First-principles data

We ran r²SCAN on VRhH in P4/mmm and found that its lightness (L*) is 83, its CIELAB a* is 1, its CIELAB b* (+ yellow, − blue) is -2 and its CIE 1976 a,b chroma is 2. We ran r²SCAN on Mg₄NiRh₅ in P4/mmm and found that its formation energy is -0.35 eV per atom.